Task: estimate the DFT (PBEsol) result for MnSb in P6$_{3}$/mmc, No. 194.
Answer: DOS near E$_{F}$ (about ±0.4 eV) 0.879 states/eV per atom, spin polarization ratio near the Fermi energy -34.75 % and largest single-site spin moment (m$_{max}$) 2.901 μB
Measurements on it find an ordered moment of 3.3 μB (NiAs type, powder, for Mn, 293 K, magnetic form factor extrapolated to zero scattering vector, neutron diffraction).

Task: estimate the DFT (PBEsol) result for a neutral Fe vacancy (V$_{Fe}$) in L10 NiFe (32 atoms per supercell).
Answer: DOS near E$_{F}$ (about ±0.4 eV) 0.911 states/eV per atom, spin polarization ratio near the Fermi energy -26.63 %, M$_{tot}$ per cell 48.44 μB and largest single-site spin moment (m$_{max}$) 2.705 μB